First-principles data

[r2SCAN] tetragonal Pd4 Sn1 Ti1 Zn2 (space group P4/mmm, tetragonal): average Ti Bader charge = 1.56 e, average Pd Bader charge = -0.74 e, average Zn Bader charge = 0.37 e, average Sn Bader charge = 0.65 e
[r2SCAN] LiCa2CoN2 (space group P42/mnm): electron eff. mass (ab plane) = 0.94 mₑ, electron m* (∥ c) = 10 mₑ
[r2SCAN] triclinic Mo4 Na6 O18 U1 (space group P-1, triclinic): formation energy from the elements = -2.36 eV/atom
[r2SCAN] Y2ZnAs (space group Amm2): number of electrons in occupied 4d states per Y atom = 2.3, barycentre of the filled part of the Y 4d band referenced to the Fermi energy = -1.98 eV, number of electrons in occupied 3d states per Zn atom = 9.9, barycentre of the filled part of the Zn 3d band referenced to the Fermi energy = -7.47 eV, number of electrons in occupied 4s states per As atom = 1.6, barycentre of the filled part of the As 4s band referenced to the Fermi energy = -11.66 eV
[r2SCAN] MgRh2PtB (space group P4/mmm): Rh-4d N(EF) per eV per Rh atom = 1.22, Pt-5d N(EF) per eV per Pt atom = 0.72, B-2p N(EF) per eV per B atom = 0.039
[r²SCAN+rVV10] monoclinic Hg1 Mg1 Se2 (space group Cm, monoclinic): modulus of rigidity (G) = 19.3 GPa, Young's modulus E = 51.2 GPa, Poisson coefficient = 0.32, calculated density = 6.38 g/cm3, bulk modulus of elasticity = 43.6 GPa, A^U = 2.4
[r2SCAN] orthorhombic Ca1 O7 Ti2 Zn2 (space group Imm2, orthorhombic): bulk modulus K = 115 GPa
[r2SCAN] MgHf2Zn6 (space group P6/mmm): unscreened free-electron (Drude) plasma energy = 4.08 eV, smallest principal Drude plasma energy ħω_p = 3.45 eV, first (lowest) plasmon energy = 14.96 eV, Q_LSP (−ε′/ε″) at 633 nm = 0.12, solar absorptance αs (opaque) = 39 %, visible light transmission (VLT) through a 10 nm film = 24 %
[r2SCAN] monoclinic Ca2 N8 Si5 (space group P2_1, monoclinic): elastic modulus c11 = 290 GPa, elastic modulus c12 = 89.4 GPa, elastic modulus c13 = 53.2 GPa, elastic modulus c22 = 319 GPa, elastic modulus c23 = 119 GPa, elastic modulus c33 = 234 GPa
[r2SCAN] tetragonal Ir4 La2 Ni1 Si3 (space group P-4m2, tetragonal): number of electrons in occupied 5d states per Ir atom = 8.1, barycentre of the filled part of the Ir 5d band referenced to the Fermi energy = -3.28 eV, number of electrons in occupied 3p states per Si atom = 2.8, barycentre of the filled part of the Si 3p band referenced to the Fermi energy = -4.20 eV
[r2SCAN] orthorhombic Sn3 V12 Zn1 (space group Pmmm, orthorhombic): formation energy from the elements = -0.10 eV/atom
[r2SCAN] monoclinic Ir1 Si1 Te1 (space group P2_1/c, monoclinic): electron density-of-states effective mass = 1.4 mₑ, effective density of states in the conduction band at 300 K = 4.3e+19 cm⁻³, energy distance from the lowest conduction band to the next = 0.00 eV, hole effective mass = 0.40 mₑ, mdh* = 0.87 mₑ, valence-band effective DOS at 300 K = 2e+19 cm⁻³
[HSE06] monoclinic Bi1 Gd1 O6 Sr2 (space group P2_1/c, monoclinic): calculated bandgap = 3.59 eV
[r2SCAN] monoclinic NaCaAlF6·H2O (space group P2_1/c, monoclinic): electron effective mass m* = 0.56 mₑ
[r2SCAN] TiNb2Ir (space group P42/mmc): Fermi-level DOS including spin-orbit effects = 0.55 per eV per atom, atomisation energy per atom including spin-orbit effects = 6.50 eV/atom
[r2SCAN] orthorhombic Ba1 In4 Mg1 Pd2 (space group Amm2, orthorhombic): spectral width of the hyperbolic regime = 0.00 eV, average interband dielectric loss factor ε″ over the 800–2500 nm band = 41
[r2SCAN] Gd2S3-type Sc2O3 (space group Pnma, orthorhombic): energy offset between the first and second valence bands = 0.00 eV
[r2SCAN] tetragonal Cr4 Ir5 V1 (space group P4/mmm, tetragonal): mean Bader basin volume V_Bader of V = 8.9 Å³, mean Bader basin volume V_Bader of Cr = 9.6 Å³, mean Bader basin volume V_Bader of Ir = 17.8 Å³
[r2SCAN] monoclinic Na2Cr2O7·2H2O (space group P2_1, monoclinic): formation energy from the elements = -1.63 eV/atom; vs measured: formation enthalpy -2575 kJ/mol for Na2Cr2O7(H2O)2 (298 K)
[r²SCAN+U+rVV10 shifted to the HSE06 gap] monoclinic Ag1 Cl4 K1 Mn1 (space group P2_1/m, monoclinic): n(0) = 1.75, ε∞ = 3.06, RI at 589 nm = 1.78, Δn(λ → ∞) = 0.043, birefringence (λ = 589 nm) = 0.045, νd = 38
[r2SCAN] tetragonal Al1 Ga2 Ni3 (space group P4/mmm, tetragonal): volume-specific absorption cross-section σ_abs/V of a small sphere in H₂O (400–700 nm) = 21 μm²/μm³, volume-specific absorption cross-section σ_abs/V of a small sphere in H₂O (700–1350 nm) = 10 μm²/μm³
[r2SCAN] Y2Zn3Sn (space group Pmm2): unscreened free-electron (Drude) plasma energy = 4.40 eV, smallest principal Drude plasma energy ħω_p = 3.85 eV, first (lowest) plasmon energy = 13.68 eV, Q_LSP (−ε′/ε″) at 633 nm = 0.14, solar absorptance αs (opaque) = 45 %, visible light transmission (VLT) through a 10 nm film = 35 %
[r²SCAN+U] Na2Mn(SeO4)2·2H2O (space group P21/c): electron density-of-states effective mass = 0.54 mₑ, effective density of states in the conduction band at 300 K = 1e+19 cm⁻³, gap to the next-higher conduction band in the same spin channel = 0.58 eV, mdh* = 16 mₑ, valence-band effective DOS at 300 K = 1.6e+21 cm⁻³, E(VB) − E(VB−1) in the spin channel of the valence-band maximum = 0.00 eV
[r2SCAN] orthorhombic Au1 Ca1 Ga2 Zn1 (space group Imm2, orthorhombic): calculated bandgap = 0.00 eV